Crystal	Symmetry	Case	Theory	Remark	Result	observed
Rb2Zn2OSe2	C2/m, no. 12	-	DFT-PBEsol	-	static relative permittivity 10.3	-
Mg4Pt2SnGe	P-6m2, no. 187	-	PET-MAD-S 1.6 (machine-learned potential)	-	bulk elastic modulus 89 GPa	-
Ca4Ta2O9	P6_3/m, no. 176	-	DFT-r2SCAN	-	minimum optical phonon frequency ω_min at the Γ point (imaginary modes negative) -77.61 cm-1	-
HfPdCu4	F-43m, no. 216	-	DFT-PBEsol	-	N(E) within ~0.2 eV of EF 0.474 states/eV per atom; GH 69.93 GPa; isotropic Young's modulus in the Voigt–Reuss–Hill (VRH) scheme 185.7 GPa; elastic constant C11 277.0 GPa; elastic constant C12 131.6 GPa; elastic constant C44 68.15 GPa	-
Sr3CaS2O2	P4/mmm	-	MACE-MPA-0 (machine-learned potential)	-	formation enthalpy -2.27 eV atom⁻¹	-
Rb4SSe	P4/mmm, no. 123	-0.5% biaxial strain parallel to (001)	HSE03+SOC	-	volume 41.2 Å³/atom	-
TaNi5	F-43m, no. 216	uniaxially strained by +2.4% along [111]	MVS	-	N(E) within ~0.2 eV of EF 0.769 states/eV per atom	-
Lu2BiSbO6	R3, no. 146	-	MS-B86bl	doubtful: this method may have relaxed the cell to another structure than the given one	volume 17.3 Å³/atom	-
rock-salt magnesium selenide	-	ε = -4.5% along [111], all other strain components zero	DD-r²SCANH	-	calculated bandgap 3.13 eV	unstrained MgSe (zinc blende, F-43m): band gap = 4.05 eV (300 K)
ScZrCoZn	P4mm, no. 99	-	WC	-	N(E) within ~0.2 eV of EF 0.775 states/eV per atom; mean Fermi speed 2.600 10⁵ m/s; spin polarization P close to the Fermi level 0.91 %; highest spin moment of any atom 0.817 Bohr magnetons	-
SnSi6C	Pm	-	PET-MAD-S 1.6 (machine-learned potential)	-	volume 18.5 Å³/atom	-
HfIr	P4/mmm	on the lattice of NbIr	WC	-	N(E) within ~0.2 eV of EF 0.793 states/eV per atom; mean Fermi speed 6.394 10⁵ m/s	-
AlHfNbO6	P-31c	-	DFT-r2SCAN	-	me* 1.14 mₑ	-
Li2TlI3	P-4m2	at 4 GPa	DFT-HSE06	-	calculated bandgap 3.21 eV	-
In2CoNiSb2	R3m, no. 160	+1% biaxial strain parallel to (10-10)	r²SCAN+rVV10	-	N(E) within ~0.2 eV of EF 0.298 states/eV per atom; strain energy 1.986 meV atom⁻¹; mean in-plane normal stress in the tension-positive convention 1.609 GPa	-
TiSb2O6F2	P-3	-	SevenNet-l3i5+D3(BJ) (machine-learned potential)	-	bulk elastic modulus 28 GPa	-